## hydroxylated α-Al2O3(0001), with 15.3 bridging OH per nm², reaction O-H* + (O)2MoCl3* → (O)3MoCl2* + HCl (later ligand exchange; following O-H* + MoCl5 → O-MoCl4* + HCl and then O-H* + O-MoCl4* → (O)2MoCl3* + HCl; the grafted Mo is bonded to two O and one OH of the surface), 1.37 nm² cell
rev-vdW-DF2//r2SCAN+rVV10 results
remark: not checked against measurements
energy of desorption of the gaseous product: 0.44 eV

## (101) surface of α-cristobalite SiO2 with a single-silanol density of 4.9 nm⁻², etch step (*CH2)(*O)2SiF + HF(g) + H2O(g) → (*CH2)(*O)SiF2 + *OH + H2O(g) (HF breaking the Si-O back bond, with H2O as the proton's relay; CH2 in place of one of the site's O neighbours), cell area 1.63 nm²
rev-vdW-DF2//r2SCAN+rVV10 results
remark: not checked against measurements; a better way to the gas may need less
desorption energy E_des of the volatile product: 0.50 eV

## Mo(110) with 0.9×10¹⁴ Br/cm² on its terrace, etch step *MoBr3 + *Br → MoBr4(g) (the Mo is an adatom, and takes Br from the terrace), 1.12 nm² supercell
RPBE//r2SCAN+rVV10 results
remark: not checked against measurements; the open-shell product is less sure
energy to desorb the gaseous product from its lowest-energy adsorbed form found: 4.06 eV

## amorphous Si3N4 surface with 4.3 NH2 nm⁻² and 4.3 NH nm⁻², reaction Mo(C6H6)2 → Mo(C6H6)* + C6H6, surface cell area 1.16 nm²
optB88-vdW//r2SCAN+rVV10 results
remark: not checked against measurements; its edge-sharing tetrahedra may be unusually reactive; one patch of a glass that a learned potential made; the slab has a lower form
energy required to desorb the gaseous product: 0.62 eV

## Co(0001) with 7.1×10¹⁴ Cl/cm² on its terrace, etch step *CoCl + *Cl → CoCl2(g) (the Co is an adatom, and takes Cl from the terrace), 0.84 nm² supercell
r2SCAN+rVV10 results
remark: not checked against measurements; the open-shell product is less sure; the product is barely a minimum
ΔE_des of the gaseous product: 2.31 eV

## hydroxylated hexagonal La2O3(0001), with 10.0 OH per nm², etch step *La + *OH + HBr(g) → *La-Br + H2O(g) (HBr turning OH into H2O), 1.20 nm² supercell
ωB97M-V//r2SCAN+rVV10 results
remark: not checked against measurements; a better way to the gas may need less; the surface has many forms, and lower ones may exist; the surface is metastable, as it has a lower form
ΔE_des of the gaseous product: 0.28 eV

## biaxially strained Cl-covered Si(001)-(2×1), ε = −3.0%, reaction SiH4(g) + Cl* → H* + SiH3Cl(g) (exchange with a surface group; the two bonds swap partners) at a surface Si atom, 2.22 nm² supercell
ωB97M-V//r2SCAN+rVV10 with a CCSD(T) cluster correction results
remark: not checked against measurements; includes a rearrangement after desorption
energy of desorption of the gaseous product: -0.19 eV

## Nb(110) with 3.3×10¹⁴ F/cm² on its terrace, etch step *NbO + *F → NbOF(g) (the Nb is an adatom, and takes F from the terrace), 1.23 nm² supercell
rev-vdW-DF2//r2SCAN+rVV10 results
remark: not checked against measurements; the open-shell product is less sure
ΔE_des of the gaseous product: 4.80 eV
energy to desorb the gaseous product from its lowest-energy adsorbed form found: 5.22 eV

## Ir(111) with 1.0×10¹⁴ Cl/cm² on its terrace, etch step *IrCl2 + *Cl → IrCl3(g) (the Ir is an adatom, and takes Cl from the terrace), 1.02 nm² supercell
r2SCAN+rVV10 results
remark: not checked against measurements; other bonds change too; the open-shell product is less sure
ΔE_des of the gaseous product: 4.38 eV
energy to desorb the gaseous product from its lowest-energy adsorbed form found: 4.71 eV

## bare tetragonal SrTiO3(001), TiO2-ended, etch step *OH + *OH → *O + H2O(g) (H2O forming from OH and a neighbouring OH; once the site has reacted with 2 HF), 1.21 nm² cell
rev-vdW-DF2//r2SCAN+rVV10 results
remark: not checked against measurements
ΔE_des of the gaseous product: 0.41 eV

## (2×1) phase of H-covered Ge(001), reaction H* + H* → H2(g) (recombinative desorption; both atoms leave one Ge atom) with both atoms from the first of two neighbouring top atoms that aren't dimerised (GeH-H and GeH-H), 2.56 nm² supercell
r2SCAN+rVV10 results
remark: not checked against measurements; includes a rearrangement after desorption
energy of desorption of the gaseous product: -0.11 eV

## AlN(10-10), with one F on each top Al and one H on each top N, etch step *Al + *NH + HCl(g) + H2O(g) → *Al-Cl + *NH-H + H2O(g) (HCl splitting its H-Cl bond over Al and NH, with H2O as the proton's relay), 0.93 nm² cell
HSE06-D3(BJ)//r2SCAN+rVV10 results
remark: not checked against measurements; a better way to the gas may need less
desorption energy E_des of the volatile product: 0.60 eV